At the DD-PBE0 on HSE06 geometries level, a S–Al defect pair (S(Si)–Al(Si)) in Si (charge 0, spin 1/2, about Cs symmetry, nucleus: Si with 4 Si at 2.35 to 2.36 Å, 3.65 Å from the atom with the most spin, mean of 2 alike) (remark: the isotropic part lacks core polarization) shows an isotropic ²⁹Si hyperfine coupling a of -30.0 MHz and an axial ²⁹Si hyperfine coupling b (A∥ = a + 2b) of -1.82 MHz.

According to HSE06 hybrid DFT, a vacancy–O defect pair (V(C)–O(C)) in 4H-SiC (4H polytype, charge -1, spin 1/2, on the hexagonal site of C and the quasi-cubic site of C, about Cs symmetry, nucleus: Si with 3 C at 1.90 to 1.97 Å and 1 Si at 2.42 Å, 2.42 Å from the atom with the most spin, mean of 2 alike) (remark: the isotropic part lacks core polarization) has an isotropic ²⁹Si hyperfine coupling a of -93.4 MHz and an axial ²⁹Si hyperfine coupling b (A∥ = a + 2b) of -10.1 MHz.